First-principles data

Formula & Space group & Case & Method & Remark & Result & measured \\
\hline
orthorhombic YLa5O6Te3 & Imm2, no. 44 & - & r2SCAN+rVV10 with the gap of HSE06, with independent particles & - & extinction coefficient κ of the film at a wavelength of 193 nm 1.47; film refractive index at 193 nm 2.45 & - \\
rhombohedral Bi2OF4 & R-3m, no. 166 & - & HSE06 & - & calculated E_gap 5.25 eV & - \\
monoclinic CdBeAs4 (001) & Pc, no. 7 & - & r2SCAN+rVV10 & - & γ_surf 0.60 J m⁻² & - \\
CaCu2Al & R-3m & (01-15) surface & r²SCAN & - & γ_surf 1.07 J m⁻² & - \\
orthorhombic InAgSe2 & Pmc2_1, no. 26 & - & DD-RSH-CAM with spin-orbit coupling & - & calculated E_gap 1.13 eV & InAgSe2 (I-42d): band gap = 1.18 eV \\
monoclinic IrPt2TeSe5 & Pm, no. 6 & - & r²SCAN & - & calculated E_gap 0.22 eV & - \\
CaSc3Ge4Te4 & P4mm & - & r2SCAN+rVV10 & - & modulus of rigidity (G) 32 GPa; Young's modulus 81 GPa & - \\
cubic In2HgO4 & Fd-3m, no. 227 & temperature: 300, grain: 20 & r2SCAN+rVV10 & - & κ_ph ∥ c (300 K, BTE, r2SCAN) 4.13 W/(m K) & - \\
orthorhombic AcTe3 & Cmcm, no. 63 & wavelength: 633, thickness: 10 & r2SCAN+rVV10 & - & plasma energy (minimum over polarisation directions) 0.50 eV; second-highest principal plasma energy divided by the highest 1; reflectance at 633 nm 66 %; plasmonic quality factor −ε_1/ε_2 at 633 nm 1.59; lightness in CIE L*a*b* colour space 78; CIE a* 3 & - \\
AlTe & R-3m & carriers: electrons & PBEsol, with HSE06's band energies & not converged & μ_n from full matrix elements, maximum over axes 150 cm2/V·s; c-axis electron mobility (tetragonal, trigonal or hexagonal) 150 cm2/V·s & - \\
monoclinic Se11S & C2, no. 5 & - & r2SCAN+rVV10 & - & mass per unit volume 4.68 g/cm³; energy above the lowest-energy combination of other phases 9 meV/atom; cohesive energy (E_coh) 2.72 eV atom⁻¹ & - \\
hexagonal TaCuSe2 & P6_3mc, no. 186 & - & r2SCANh & - & atomic volume 18.6 Å³/atom & - \\